First-principles data

The etch step (*O)SiF3 + HF(g) + H2O(g) → *OH + H2O(g) + SiF4(g) (HF breaking the last Si-O back bond, with H2O as the proton's relay; once the site has reacted with 2 HF) on α-quartz SiO2(10-10) with 7.6 vicinal silanols per nm² (1.31 nm² cell) was studied in rev-vdW-DF2//r2SCAN+rVV10 (remark: r2SCAN+rVV10 missed its lab check on barriers; a higher saddle may lie on the way; a lower path may exist; the saddle covers only a later part of the step; the saddle covers only part of the step), where its activation energy of the reverse reaction starting from the adsorbed products equals 0.76 eV. The etch step (*Si)(*SiF)2SiF + Cl(g) → (*Si)(*SiF)SiClF + *SiF• (Cl• breaking the Si-Si chain bond) on Si(110) surface with each topmost Si atom bonded to one F atom (in-plane cell area of 1.25 nm²) was studied in rev-vdW-DF2//r2SCAN+rVV10 (remark: r2SCAN+rVV10 missed its lab check on barriers; a barrierless path may exist; a lower path may exist; any barrier to the etchant's arrival is left out; other bonds change too; semilocal DFT tends to lower or remove radicals' barriers; the saddle covers only a later part of the step; the saddle covers only part of the step; the saddle may be that of another motion), where its activation energy of the reverse reaction equals 0.86 eV.